DFT results

| crystal | space group | case | functional | remark | result |
|---|---|---|---|---|---|
| VWS4 | P-6m2 | - | rev-vdW-DF2 | - | lattice constant a 3.166 Å; lattice constant c 12.10 Å |
| ZrSc3 | P-6m2 | (11-20) slab, 8.1 Å thin film | GGA-PBEsol | - | density of states within about 0.2 eV of the Fermi level 1.779 states/eV per atom |
| ZrS2I2 | P-1 | - | rVV10 | - | lowest optical phonon at the zone centre (negative if imaginary) 51.85 cm⁻¹ |
| LaN2 | C2/c | (010) slab, 8.2 Å thin film | optPBE-vdW | - | work function 2.70 eV |
| SnAg2Se3 | Imm2 | (010) slab, 6.3 Å thin film | GGA-PBEsol | - | surface energy 0.23 J/m² |
| PtRh2V3 | P4/mmm | (110) slab, 5.7 Å thin film | HSEsol | - | work function 4.74 eV |
| Al4Cu2Ni3Pt | P3m1 | (11-20) slab, 4.0 Å thin film | r2SCAN+rVV10 | - | density of states within about 0.2 eV of the Fermi level 0.563 states/eV per atom |
| PtCaP | P-6m2 | (11-20) slab, 16.1 Å thin film | r²SCAN | - | surface energy 1.27 J/m² |
| AlInAu2Te4 | I-42m | - | GGA-PBEsol | - | energy of formation -0.19 eV per atom |
| caesium hexachloroplumbate(IV) | P-3 | neutral chlorine vacancy, supercell of 27 atoms | r²SCAN | - | mean outward shift of the defect site's first shell of neighbours 0.181 Å; largest shift of a host atom 0.264 Å |
| TaTi7C4 | R3m | - | r²SCAN | - | density of states within about 0.4 eV of the Fermi level 0.546 states/eV per atom |
| Rh4MnLa2Ge3 | P-4m2 | neutral rhodium vacancy (site 3 of 3), 30-atom supercell, referenced to the pure elements | GGA-PBEsol | not the ground state | defect formation energy 1.52 eV |
| CaMgIn | P31m | neutral In vacancy (next to 3 Ca and 6 Mg), 27-atom cell | r²SCAN | - | density of states within about 0.4 eV of the Fermi level 0.516 states/eV per atom |
| Co2PdNi | P-6m2 | (11-20) surface, 7.7 Å film | HSE06 | - | net moment 1.25 μB per atom |
| ZnP2 | Pna21 | (010) surface, 5.1 Å film | GGA-PBEsol | - | surface energy 1.00 J/m² |
| Zn4HgCdS6 | P3m1 | neutral sulfur vacancy (site 1 of 6), supercell of 36 atoms | sX-LDA | - | calculated widest gap near the Fermi level 2.133 eV; calculated gap between filled and empty levels 2.133 eV |